| Formula | Space group | Case | Functional | Remark | ¹⁸³W anisotropic HFCC (A∥ − A_iso)/2 [MHz] |
|---|---|---|---|---|---|
| baddeleyite-type hafnium oxide | - | W substituting for Hf complexed with La substituting for Hf (WHf–LaHf), charge +2, spin 1/2, about C1 symmetry, nucleus: W with 7 O at 1.83 to 2.23 Å, part of the defect, 4.6 Å from the atom with the most spin | DD-PBE0 on HSE06 geometries | transition-metal guests' couplings missed their lab check; the isotropic part lacks core polarization | 0.04 |
| ordered Hf0.5Zr0.5O2 | Pc | Hf vacancy complexed with W substituting for Hf (VHf–WHf), polar orthorhombic phase, Hf and Zr in alternate (001) planes, charge -1, spin 1/2, about C1 symmetry, nucleus: W with 7 O at 1.74 to 2.30 Å, part of the defect, 3.67 Å from the atom with the most spin | PBEsol on HSE06 geometries | transition-metal guests' couplings missed their lab check; this charge is never the stable one; the isotropic part lacks core polarization | -0.06 |